DFT results

Compound & Case & Functional & Remark & Highest occupied state of the slab's upper half relative to the vacuum level [eV] & Conduction band minimum of the slab's upper half relative to vacuum [eV] \\
\hline
4H-SiC(11$\bar{2}$0), clean before adsorbing 14.9 Cl nm⁻² & A = 1.07 nm² per surface cell & r2SCAN+rVV10 & a rebuilt layer, which a real surface needn't reach; this method missed its lab check on level shifts & -6.26 & -4.14 \\
diamond(111), with one H on each top C atom, after replacing 4.6 H per nm² by F & A = 0.88 nm² per surface cell & r2SCAN+rVV10 & this method missed its lab check on level shifts & -5.11 & -0.55 \\
initially bare rutile GeO2(110), after replacing 1.9 O per nm² by 2 Br each & 1.07 nm² cell & r2SCAN+rVV10 & sensitive to the slab's thickness & -7.33 & -5.13 \\
slab of GaN(0001) passivated with NH$_{2}$ on ¾ of its uppermost Ga atoms and NH$_{3}$ on the remaining ¼, at an added HF coverage of 3.8 per nm² & A = 1.05 nm² per surface cell & r2SCAN+rVV10 & the polar slab has an unscreened field & -5.47 & -2.00 \\
a rearranged form of bare β-Si3N4(0001), after replacing 1.3 N per nm² by 3 Br each & 1.50 nm² cell & r2SCAN+rVV10 & a rebuilt layer, which a real surface needn't reach & -6.74 & -3.41 \\
Si(111)(2×2) + 1.3 Cl/nm², adsorbed on the bare adatom–rest-atom surface & A = 1.53 nm² per surface cell & r2SCAN+rVV10 & this method missed its lab check on level shifts & -4.83 & -4.59 \\
slab of AlN(0001) passivated with OH on ¾ of its uppermost Al atoms and H$_{2}$O on the remaining ¼, at an added HCl coverage of 4.0 per nm² & A = 1.00 nm² per surface cell & r2SCAN+rVV10 & a rebuilt layer, which a real surface needn't reach; the polar slab has an unscreened field; the starting surface has a lower form & -6.99 & -2.49 \\
initially bare amorphous-phase Al$_{2}$O$_{3}$ with 2.7 × 10¹⁴ S atoms/cm² incorporated in place of O & A = 1.11 nm² per surface cell & HSE06//r2SCAN+rVV10 & a rebuilt layer, which a real surface needn't reach; one patch of a glass that a learned potential made & -7.57 & -3.37 \\
F-covered GaAs(110) at a coverage of 5.9 F atoms/nm², starting from the clean surface & A = 1.35 nm² per surface cell & r2SCAN+rVV10 & a rebuilt layer, which a real surface needn't reach; this method missed its lab check on level shifts & -6.85 & -5.42 \\
initially bare monoclinic WO$_{3}$ (001) surface at a HBr coverage of 5.5 nm⁻² & A = 1.08 nm² per surface cell & HSE06//r2SCAN+rVV10 & - & -7.54 & -5.94 \\
initially bare α-quartz SiO2(0001), closed by siloxane bridges, after replacing 2.8 O per nm² by S & 1.44 nm² cell & r2SCAN+rVV10 & - & -6.61 & -2.27 \\
fluorinated anatase TiO$_{2}$(001) (F_term = 4.7 nm⁻²) after exchanging 2.3 O nm⁻² for 2 F each & A = 1.28 nm² per surface cell & r2SCAN+rVV10 & a rebuilt layer, which a real surface needn't reach & -8.88 & -6.14 \\
hydroxylated (111) surface of MgO bearing 13.1 bridging OH groups per nm², following replacement of 1.1 of these groups per nm² with bromine & A = 0.92 nm² per surface cell & HSE06//r2SCAN+rVV10 & - & -5.89 & -0.94 \\